Within PET-MAD-S 1.6 (machine-learned potential), the (010) surface of WRh5 [Amm2] (8.2 Å film) is found to have a γ_surf of 2.87 J m-2.
orthorhombic Zn₂MgS₂Te [Imm2, No. 44] was studied in PBEsol, where its lowest q = 0 optical phonon frequency ν_opt (minus sign if imaginary) equals 54.15 cm^-1.
Within HSE06, monoclinic SnPt₂SrAs(010) [P2₁/m, No. 11] (6.7 Å slab) is found to have a workfunction of 3.90 eV.
tetragonal Al₂Co₃W(101) [P4/mmm, No. 123] (10.5 Å slab) was studied in optB88-vdW, where its net spin moment equals 0.08 μB per atom.
Within optB88-vdW, vanadium at the niobium position in tetragonal Nb₂Sr₃O₇ [I4/mmm, No. 139] (sublattice concentration 1/4) (remark: doubtful: it includes the strain energy of another functional's geometry) is found to have an energy of substitution of -0.24 eV.
Within r2SCAN, boron at the oxygen position (5-fold site) in hexagonal Ir₃Ca₅O₁₂ [P6̄2m, No. 189] (sublattice concentration 1/24) is found to have a cell length a of 9.448 angstrom, a c lattice constant of 3.213 angstrom, an average distance from the dopant site to its nearest neighbor of 1.797 angstrom and a per-atom volume change ΔV/V_0 of 2.015 %.
Within HSE06, a neutral Y vacancy in Y3PdAuAgIn3 [P3] (27-atom cell, from the pure elements) (remark: doubtful: it includes the strain energy of another functional's geometry) is found to have a defect formation enthalpy ΔH_f of 3.21 eV.
monoclinic CuLaCaTe₃(010) [P2₁/m, No. 11] (4.3 Å slab) was studied in HSE06, where its ionization energy equals 5.66 eV.
rhombohedral CuCo₃(112̄0) [R3̄m, No. 166] (7.4 Å slab) was studied in HSE06 (remark: doubtful: the cells may be in different spin or electronic states, so their differences needn't come from the stated change), where its electronic density of states near the Fermi level (within about 0.2 eV) equals 0.213 states/eV per atom, its spin polarization near E_F equals 27.56 % and its largest atomic spin magnetic moment equals 2.257 μB.
Within TM, silicon at the aluminum position (next to 6 Cu) in monoclinic Al₅Cu₇Ti [C2, No. 5] (sublattice concentration 1/10) is found to have an electronic density of states near the Fermi level (within about 0.4 eV) of 0.356 states/eV per atom.
tetragonal Sc₈Y [I4/mmm, No. 139] was studied in PBEsol, where its electronic density of states near the Fermi level (within about 0.2 eV) equals 1.828 states/eV per atom, its modulus of rigidity (Hill average) equals 24.86 GPa, its Young's modulus (Voigt–Reuss–Hill average) equals 64.39 GPa, its elastic constant C11 equals 93.45 GPa, its elastic constant C12 equals 20.30 GPa and its elastic constant C13 equals 43.13 GPa.
Within mBEEF, Mg2CdZnTe4 [R3m] is found to have a theoretical band-gap energy of 1.68 eV.
Zinc at the aluminum position in tetragonal AlWTi₂ [P4/mmm, No. 123] (sublattice concentration 1/8) was studied in MACE-MPA-0 (machine-learned potential), where its energy of substitution equals 0.53 eV.
A neutral vacancy on the cobalt sublattice (site 5 of 5) in trigonal Co₃Nb [P3m1, No. 156] (cell size N_atoms = 36) was studied in PBEsol (remark: not the ground state), where its electronic density of states near the Fermi level (within about 0.4 eV) equals 1.384 states/eV per atom, its spin polarization near E_F equals -13.69 %, its total magnetic moment per cell equals 8.974 μB and its largest atomic spin magnetic moment equals 1.093 μB.
Within mTASK, copper at the cobalt position in monoclinic SnCoAc₂O₆ [C2/m, No. 12] (sublattice concentration 1/4) (remark: not the ground state) is found to have a total magnetic moment per cell of 10 μB and a largest atomic spin magnetic moment of 2.757 μB.
monoclinic GaAl₂Ir₂La₂ [C2/m, No. 12] was studied in HSE06, where its bulk modulus K equals 105 GPa.
orthorhombic Ga₂₀AlCu₃Ba₆ [C222, No. 21] was studied in r2SCAN (remark: doubtful), where its electronic density of states near the Fermi level (within about 0.4 eV) equals 0.332 states/eV per atom.
Within r2SCAN, a neutral native strontium interstitial in orthorhombic ordered Sr₀.₅Ca₀.₅Ag [Pmma, No. 51] (cell size N_atoms = 32) is found to have a maximum host-atom displacement Δr_max of 2.524 angstrom.
tetragonal Cu₄AgCa₂As₃ [P4̄m2, No. 115] was studied in SevenNet-0 (machine-learned potential), where its volume equals 18.0 Å^3/atom.
Within mTASK, a neutral vacancy on the beryllium sublattice in tetragonal CdBeSe₂ [I4̄2d, No. 122] (cell size N_atoms = 32) is found to have a largest atomic spin magnetic moment of 0.239 μB.
Within AM05, a neutral vacancy on the tellurium sublattice (next to 2 Cd and 2 Mg) in orthorhombic ordered Mg₀.₄Cd₀.₆Se₀.₄Te₀.₆ [Imm2, No. 44] (cell size N_atoms = 30) is found to have a theoretical largest energy gap near the Fermi level of 1.379 eV and a theoretical electronic gap between occupied and empty levels of 1.379 eV.
Within PBEsol, neutral antisite aluminum on the antimony sublattice in orthorhombic ordered In₀.₇₅Al₀.₂₅As₀.₇₅Sb₀.₂₅ [Pmm2, No. 25] (cell size N_atoms = 32) (remark: doubtful: the moment doesn't fit the electron count, so bands are partly filled on this k-mesh) is found to have a total magnetic moment per cell of 0.889 μB and a largest atomic spin magnetic moment of 0.131 μB.
Within MACE-MPA-0 (machine-learned potential), trigonal V₂RuBaO₈(101̄0) [P3̄m1, No. 164] (14.3 Å slab) is found to have a γ_surf of 0.93 J m-2.
monoclinic Hf₃Ba₃AsP₅ [Cm, No. 8] was studied in PBEsol, where its v_L (polycrystal) equals 4.459 km/s, its transverse wave speed c_T in a polycrystalline solid equals 2.553 km/s and its Θ_D (elastic) equals 293.4 K.